Computed values

Within r2SCAN meta-GGA, the (310) facet of RaBa3O4 (Pm-3m) is found to have a surface energy of 0.50 J/m2.

Within r2SCAN meta-GGA, the (210) facet of AgMoO3 (Pm-3m) is found to have a surface energy of 1.00 J/m2.

Within r2SCAN meta-GGA, lutetium sesquiselenide (Lu2Se3) (Ia-3) is found to have a volume of 27.3 Å³/atom.

Within r2SCAN meta-GGA, kagome iron monostannide is found to have a bulk modulus of 95 GPa.